Task: estimate the DFT (r2SCAN) result for the (110) surface of Ba2ZnIn (space group Fm-3m) (5.8 Å film).
Answer: E_vac − E_F 2.5 eV

Q: What does r2SCAN+D3(BJ)-ATM give for a P-for-Se substitution (4-fold site) in Se₄SnSr₂ (space group Ama2, No. 40) (1/16 substitution)?
A: The net spin magnetic moment per cell is 1 μ_B and the largest on-site spin moment is 0.407 μ_B.

Task: estimate the r2SCAN+rVV10+SOC result for an I-for-Se substitution (site 2 of 3) in HfS₅Se₃Sn₃ (space group Cm, No. 8) (1/6 substitution).
Answer: calculated widest gap in the density of states around E_F 0.459 eV and calculated energy gap between occupied and unoccupied states 0.000 eV

Task: estimate the PET-MAD-S 1.6+D3(BJ) (machine-learned potential) result for SnPtS2Se2 (space group Cm).
Answer: formation energy -0.5 eV atom⁻¹

Q: What does DFT (r2SCAN) give for the (100) surface of RuRhNi2 (space group I-4m2) (5.4 Å film)?
A: The near-Fermi-level density of states (DOS, window half-width ≈ 0.2 eV) is 1.585 states/eV per atom.

Task: estimate the DFT (PBEsol) result for Cr substituting for Al in V2AlC MAX phase (space group P63/mmc) (12.5% Cr).
Answer: cell parameter a 2.869 Å, c 13.04 Å, ⟨d⟩ from the doped site to its 12 NNs 2.787 Å and relative change in volume per atom -0.502 %

Q: What does r2SCAN+SOC give for a Hg-for-In substitution in InMgPt₂ (space group P4/mmm, No. 123) (1/8 substitution)?
A: The near-Fermi-level density of states (DOS, window half-width ≈ 0.4 eV) is 0.253 states/eV per atom.

Q: What does DFT (PBEsol) give for a Na-for-Cd substitution (site 2 of 3) in Cd₃InO₆Sc (space group R3m, No. 160) (1/12 substitution) (remark: doubtful: the moment doesn't fit the electron count, so bands are partly filled on this k-mesh)?
A: The net spin magnetic moment per cell is 0.776 μ_B and the largest on-site spin moment is 0.158 μ_B.

Q: What does PET-OMAD-S (machine-learned potential) give for a neutral Cu monovacancy in BCaCuN (space group P4/nmm, No. 129) (relative to the pure elements, supercell of 32 atoms)?
A: The E_f is 1.0 eV.

Q: What does mBEEF give for Cs2GeBr3Cl2I (space group Cm)?
A: The calculated band gap is 1.3 eV.

Q: What does DFT (PBEsol) give for PbFCl-type FNdSe(100) (8.0 Å thick film)?
A: The net magnetization is 1.0 μB per atom.

Task: estimate the vdW-DF-C09 result for Pb₃SnTi₁₂ (space group Imm2, No. 44).
Answer: near-Fermi-level density of states (DOS, window half-width ≈ 0.4 eV) 1.223 states/eV per atom

Task: estimate the r2SCAN+D3(BJ) result for I₂O₂Zr (space group P-1, No. 2) (remark: doubtful).
Answer: m_e* 2.37 m₀

Q: What does DFT (r2SCAN) give for CuLi₄Ni₇ (space group Pm, No. 6)?
A: The net magnetization is 0.3 μB per atom.

Task: estimate the DFT (PBEsol) result for La₃NiPt₃(100) (space group Imm2, No. 44) (8.1 Å thick film).
Answer: specific surface energy 1.2 J m⁻²

Q: What does DFT (r2SCAN) give for a Cd-for-Ga substitution (5-fold site) in Ba₂Ga₃GeZn₄ (space group C222, No. 21) (1/9 substitution)?
A: The near-Fermi-level density of states (DOS, window half-width ≈ 0.4 eV) is 0.421 states/eV per atom.

Task: estimate the DFT (PBEsol) result for Co₄Ge₄Nb₂Ti (space group Imm2, No. 44).
Answer: V/N 13 Å3/atom

Q: What does DFT (PBEsol) give for LaOH (space group F-43m)?
A: The formation energy is -2.2 eV atom⁻¹.

Q: What does r2SCAN+D3(BJ) give for Ga substituting for Bi (site 1 of 2) in rhombohedral BaBiO3 (space group R-3) (1 in 6)?
A: The ΔE_sub is -1.5 eV.

Task: estimate the optPBE-vdW result for a Ni-for-Co substitution in AgCoCu₆ (space group P4/mmm, No. 123) (1/4 substitution).
Answer: near-Fermi-level density of states (DOS, window half-width ≈ 0.4 eV) 0.580 states/eV per atom, DOS spin polarization near E_F -44.16 %, net spin magnetic moment per cell 3.071 μ_B and largest on-site spin moment 1.196 μ_B

Task: estimate the DFT (PBEsol) result for RbMgSbBr6 (space group P312).
Answer: G_VRH 4.99 GPa, Hill-averaged Young's modulus 13.24 GPa, single-crystal elastic constant C11 26.49 GPa, single-crystal elastic constant C12 14.18 GPa and single-crystal elastic constant C13 9.45 GPa

Task: estimate the DFT (r2SCAN) result for the (11-20) surface of Pt2SnBi (space group P-6m2) (4.2 Å film).
Answer: specific surface energy 0.6 J m⁻²

Task: estimate the DFT (PBEsol) result for BiPtSb(001) (space group P2₁3, No. 198) (6.6 Å thick film).
Answer: specific surface energy 0.8 J m⁻²

Q: What does MACE-MPA-0 (machine-learned potential) give for ordered HgSi₀.₅Ge₀.₅O₃ (space group R-3, No. 148)?
A: The V/N is 11 Å3/atom.

Q: What does DFT (r2SCAN) give for AlCuSc₂ (space group P4/mmm, No. 123)?
A: The cell parameter a is 3.249 Å and the c is 6.913 Å.

Task: estimate the TM result for NbIr (space group P4/mmm).
Answer: near-Fermi-level density of states (DOS, window half-width ≈ 0.4 eV) 0.847 states/eV per atom

Q: What does r2SCAN+D3(BJ) give for a neutral S monovacancy (next to 1 Pt and 2 Sn) in PtS₈Sn₂Ti (space group P2/m, No. 10) (24-atom supercell)?
A: The mean radial shift ⟨Δr⟩ of the defect's first neighbours (negative if inward) is 0.098 Å and the greatest distance moved by any host atom is 0.470 Å.

Task: estimate the SOGGA result for AsS₂Y₃(10-10) (space group P-3m1, No. 164) (3.4 Å thick film) (remark: doubtful).
Answer: E_vac − E_F 4.2 eV

Q: What does DFT (r2SCAN) give for the (110) surface of LaZrPd2 (space group P4/mmm) (7.1 Å film)?
A: The specific surface energy is 1.0 J m⁻².

Task: estimate the PET-MAD-S 1.6 (machine-learned potential) result for AgCu₂Sn₃ (space group R-3c, No. 167).
Answer: G_VRH 19.05 GPa, Hill-averaged Young's modulus 52.81 GPa, Γ-point frequency of the computational cell's topmost phonon branch 217.2 cm⁻¹, mixing enthalpy with respect to P63/mmc SnCu and P63/mmc SnAg 21.51 meV/atom and Poisson's ratio (Voigt–Reuss–Hill average) 0.386

Task: estimate the DFT (r2SCAN) result for a Pb-for-In substitution (site 1 of 2) in AlGaInSb₃ (space group P3m1, No. 156) (1/6 substitution).
Answer: cell parameter a 4.469 Å, c 21.86 Å, ⟨d⟩ from the doped site to its 4 NNs 2.920 Å and relative change in volume per atom 1.356 %

Task: estimate the DFT (r2SCAN) result for an O-for-N substitution (next to 4 Sc and 2 Ti) in N₃Sc₂Ti₂ (space group P-1, No. 2) (1/15 substitution).
Answer: near-Fermi-level density of states (DOS, window half-width ≈ 0.4 eV) 0.395 states/eV per atom